DFT results

With GGA-PBE, we obtain for ordered PbTe₀.₅S₀.₅ (space group No. 123) (remark: doubtful: it includes the strain energy of another functional's geometry) an enthalpy of mixing ΔH_mix from the Fm3̄m end members PbTe and PbS of 85.06 meV atom⁻¹.